Simulation summary

RhCuIn2 (P4/mmm) by r²SCAN → mean Bader basin volume (Rh) 18.6 Å³, mean Bader basin volume (Cu) 14.3 Å³, mean Bader basin volume (In) 16.6 Å³
La$_{2}$Bi$_{2}$O$_{7}$ (lanthanum bismuth oxide) (Fd$\bar{3}$m) by r²SCAN → quadrupole coupling size (Bi) 193 MHz, highest NQR line (Bi) 32.2 MHz